formula	symmetry	system	functional	remark	result
an α-In2Se3-type monolayer of AlInS3 (S-Al-S-In-S from the bottom)	-	the polar form is the one with its fourfold metal below, in the reversed form with its fourfold metal above, on the polar form's lattice	r2SCAN	not checked against measurements	energy of the valence band top measured from the vacuum level above -5.776 eV; E_CBM − E_vac (top side) -3.714 eV
Al(dmap)I2 adsorbed on Al/Cu-terminated θ-CuAl2(101)	-	dmap: 1-dimethylamino-2-propoxide	detailed balance with unit sticking on optB88-vdW//rev-vdW-DF2	the same calculation in rev-vdW-DF2 missed its lab check on binding energies; some starts fell apart, so it may be short-lived	base-10 logarithm of the desorption rate constant in s⁻¹ at 200 °C 2.0; base-10 logarithm of the desorption rate constant in s⁻¹ at 300 °C 4.8; base-10 logarithm of the desorption rate constant in s⁻¹ at 400 °C 6.7
homogeneous gas reaction in which RhCl(CO)2 oxidatively adds Cl2 to afford RhCl3(CO)2	-	-	PW6B95-D3(BJ)//ωB97X-D3(BJ)	the same calculation in ωB97M-V missed its lab check on transition metals' reaction enthalpies	reaction enthalpy ΔHr (298 K) -138.1 kJ mol⁻¹
solution-phase reaction H2O2 + Cd(OH)(TeH)(H2O)2 → H2O + Cd(OH)(OTeH)(H2O)2 (solvent: water)	-	undissociated molecules at 1 mol/L in pure water, no explicit solvent	DLPNO-CCSD(T)/CBS//B3LYP-D4 plus ωB97M-V/SMD solvation	checked against only a few measurements	change in Gibbs energy on reaction at 25 °C -167.6 kJ mol⁻¹
amorphous In-Ga-Zn oxide (In:Ga:Zn = 2:3:1)	-	O atom (bonded to 3 In and 1 Zn; 3.38 Å from the defect) at an O vacancy (charge +2; the missing O was bonded to 3 In; nearest metals In at 2.2 Å, In at 2.4 Å, In at 2.7 Å, Ga at 2.8 Å and Zn at 3.3 Å)	LAK on r2SCAN geometries	such values missed their lab check; a learned potential made the glass	¹⁷O QCC (C_Q) -2.02 MHz
monoclinic zirconia	P2_1/c	interstitial H atom complexed with La on the Zr site, charge +1, spin 1/2, about C1 symmetry, nucleus: O with 1 O at 2.10 Å and 4 Zr at 2.22 to 2.45 Å, 2.1 Å from the atom with the most spin	DD-PBE0 on HSE06 geometries	a lower, rearranged state exists	¹⁷O isotropic hyperfine coupling constant -69.2 MHz; ¹⁷O anisotropic hfi parameter (A∥ − a)/2 -72.2 MHz; ¹⁷O nuclear quadrupole coupling e²Qq/h -7.08 MHz; N↑ − N↓ in the atom's Voronoi cell 0.448 electrons
Si0.5Ge0.5(100)-2×1 with one Cl saturating the dangling bond of each dimer atom	-	etch step (*Si)SiCl3 → *SiCl + SiCl2(g) (SiCl2 leaving; once the site has reacted with 2 Cl2), at the Si that starts bonded to Cl at 2.05, Cl at 2.05, Cl at 2.06 and Si at 2.46 Å, whose 2.06 Å bond breaks, whose 2.46 Å bond breaks, 1.22 nm² cell	r2SCAN+rVV10	not checked against measurements; includes the strain of a crowded layer; may include the relief of strain in an etched pit; one random arrangement of the alloy	reaction energy to the adsorbed products, before desorption 0.72 eV
adsorbate-free TiN(100)	-	band of the N-Hf stretch of Hf bonded to three Cl and N (mixed with the Ti-N stretch of N bonded to Hf and five Ti; one mode per cell) at the reacting site after the step HfCl4 → HfCl3* + Cl*, 1.2 nm² cell	PBEsol	the product may have lower forms	mean internuclear distance r of the bonds taking part in the stretch 2.028 Å
wet-etch step in which HF and H3O⁺ in water jointly break the Si-Ge bond of the SiGe cluster model Si(OH)3-GeH3	-	3 further explicit waters, etchant at 1 mol/L, its parts already together, associative path	PBE0-D3(BJ)/SMD//B3LYP-D4	this method missed its lab check; the change with temperature is unreliable; ωB97M-V's barriers for Ge and SiGe are far above those from measured etch rates	log10 of the reaction rate per bond in 1/s from the Eyring equation at 80 °C with the preassociated etchant complex at 1 M -0.3
ordered AlSb0.125As0.875	F-43m	vanadium on the Al site, an ordered alloy, on the 16e site with 3 As + 1 Sb neighbours at a mean 2.49 Å	DD-RSH-CAM	this method missed its lab check on levels	emission FWHM at 300 K for hole capture in charge state -1 0.27 eV
exchange reaction SnH(CH3)3(g) + AlH3(g) → SnH2(CH3)2(g) + AlH2(CH3)(g)	-	-	ωB97X-D3(BJ)	-	ΔSr(T = 298 K, P = 1 bar) 23.5 J/(mol K); zero-point energy correction to the reaction enthalpy 0.7 kJ mol⁻¹
cluster of 5 Mn atoms on the clean β-Si3N4(0001) surface	-	unreacted with the surface	rev-vdW-DF2	the same calculation in r2SCAN+rVV10 missed its lab check; an atom lies within the surface; the surface is metastable, as it has a lower form	total energy difference, heaped or upright configuration minus flat-lying configuration 1.57 eV
monoclinic hafnium oxide	P2_1/c	N on the O site complexed with In on the Hf site, charge -1, spin 1/2, on the O site with 3 Hf at a mean 2.08 Å, about C1 symmetry, nucleus: In with 1 N at 2.11 Å and 5 O at 2.11 to 2.26 Å, part of the defect, 2.11 Å from the atom with the most spin	HSE06	this charge is never the stable one; the isotropic part lacks core polarization	smallest-magnitude principal component of the indium-115 hyperfine interaction -212 MHz; ¹¹⁵In A-tensor principal component (middle in magnitude) -222 MHz; largest-magnitude principal value of the ¹¹⁵In hyperfine tensor -227 MHz
H3PO4-induced splitting of Ga(OH)2(H2O)-PH2 (GaP model cluster) at its Ga–P bond under aqueous conditions	-	6 further explicit waters, etchant at 1 mol/L, a path on which the metal first binds the new group	ωB97M-V/SMD//B3LYP-D4	this method missed its lab check; includes the metal's uptake of water; the metal may hold too few waters	E_elec(PC) rel. to isolated reactants -118.2 kJ mol⁻¹
perovskite superlattice with SrZrO3 and BaZrO3 layered parallel to the (111) plane	-	1 and 1 cation planes in turn, stress-free, space group Pmn21, pseudocubic axes a ≤ b ≤ c	r2SCAN+rVV10	not checked against measurements	average polar shift of Zr in the a direction 0.000 Å; average polar shift of Zr in the b direction 0.010 Å; mean polar displacement Δ_Zr along c 0.010 Å
amorphous 5:1:6 indium-gallium-zinc oxide	-	O atom (bonded to 2 In and 1 Zn; 3.95 Å from the defect) at interstitial H (charge -1; as H on metal; nearest metals Zn at 1.7 Å, In at 1.9 Å, Zn at 2.2 Å, Zn at 3.3 Å and Zn at 3.3 Å)	r2SCAN	not checked against measurements; a learned potential made the glass; usually not the lowest form at this charge; without the cell's charged background, about 0.2 eV higher per unit of positive charge; with the core hole its sign may differ	O 1s XPS binding energy shift (initial-state approximation) referenced to the mean of all O sites in the defect-free film -0.47 eV; initial-state O 1s core-level binding energy shift relative to the same atom in the defect-free structure -0.18 eV
2×2 adatom structure of clean Ge(111)	-	reaction SiH2I2(g) → SiH2I* + I* (dissociative adsorption; SiH2I goes to the Ge rest atom and I to the Ge adatom) at an adatom and the nearest rest atom (bare Ge and bare Ge), 1.66 nm² cell	r2SCAN+rVV10	-	TS distance between the Si and Ge atoms that become bonded 2.98 Å; TS distance between the I and Ge atoms that become bonded 3.31 Å; TS bond length of the Si–I bond that is cleaved 2.55 Å; lower bound on ν_imag at the transition state 38 cm^-1
zinc blende ZnS	F-43m	S vacancy, net spin 1 μB at charge -1 and 0 μB at charge -2	HISS	such barriers missed their lab check, and real ones can be far lower	height of the crossing point above the initial-state minimum in the configuration coordinate diagram, electron capture at q = -1 0.02 eV; activation barrier for capture of an electron at charge -1, Marcus model 0.02 eV
rutile tin dioxide	-	Hg on the Sn site, charge 0, spin 1, about D2h symmetry	r2SCAN on HSE06 geometries	-	spin population summed over all Hg atoms 0.44 electrons; spin population summed over all O atoms 1.56 electrons; spin population summed over all Sn atoms 0.00 electrons
h-boron nitride	-	Si on the B site, at the measured lattice, charge 0, spin 1/2, about C3v symmetry, nucleus: B with 3 N at 1.43 to 1.46 Å, 2.63 Å from the atom with the most spin, mean of 6 alike	DD-PBE0 on HSE06 geometries	-	¹¹B Fermi contact term A_iso -1.58 MHz; ¹¹B anisotropic hyperfine constant b (A∥ = a + 2b) -0.71 MHz; ¹¹B quadrupolar coupling constant CQ 3.70 MHz; N↑ − N↓ in the atom's Voronoi cell 0.008 electrons
near-interface V_O, SiO2 on the polar faces of Al0.25Ga0.75N	-	5.9 Å into the amorphous SiO2 from interface 1, the metal face, (0001), of Al0.25Ga0.75N against SiO2, total charge 0, reaction: among the atoms of Si-Si + H2, a step that breaks H-H and forms Si-H and Si-H	r2SCAN + harmonic transition-state theory	one path at one site in one model; a more direct path may be much lower; may include a change elsewhere in the stack; only H's modes are counted; no tunnelling; not checked against measurements	KIE (kH/kD) of the reverse reaction at 125 °C 2.6; KIE (kH/kD) of the reverse reaction at 400 °C 1.9
aqueous conversion of [Sc(H2PO4)2(H2O)4]⁺ (octahedral, singlet, ligand bound by 2 phosphoryl O, protonated at phosphoryl O ×4) to [Sc(H2PO4)2(H2O)5]⁺ (capped trigonal prismatic, singlet, ligand bound by 2 phosphoryl O, protonated at phosphoryl O ×4)	-	balanced by liquid water; ligand, in any protonation state: phosphate	r2SCAN-D4/SMD//B3LYP-D4 with no outer waters	not checked against measurements	standard ΔG at 25 °C 3.5 kJ mol⁻¹
amorphous form of Ga2O3	-	O atom (bonded to 3 Ga; 2.80 Å from the defect) at interstitial H (charge -1; as H on metal; nearest metals Ga at 1.6 Å, Ga at 1.8 Å, Ga at 2.8 Å, Ga at 2.8 Å and Ga at 3.0 Å)	LAK on r2SCAN geometries	such values missed their lab check; a learned potential made the glass; usually not the lowest form at this charge; includes a lasting rearrangement of the glass	¹⁷O QCC (C_Q) 4.57 MHz
diamond (carbon)	-	substitutional Mg complexed with substitutional B, charge 0, spin 1/2, about Cs symmetry	DD-PBE0 on HSE06 geometries	-	spin population summed over all B atoms 0.00 electrons; spin population summed over all C atoms 0.94 electrons; spin population summed over all Mg atoms 0.06 electrons